Computed values

Crystal & Symmetry & Case & Functional & Remark & Surface energy referenced to the bulk and molecular H$_2$ [J m⁻²] \\
\hline
4H-Ge & #194 & (0001)-oriented surface, H-terminated 19.7 Å slab & PBE & doubtful: it includes the strain energy of another functional's geometry & 0.282 \\
zinc-blende SiGe & - & (110)-oriented surface, H-terminated 7.9 Å slab & PET-OMat-S (machine-learned potential) & - & 0.157 \\
BC8 Si & - & (110)-oriented surface, H-terminated 4.7 Å slab & PBE & - & 0.066 \\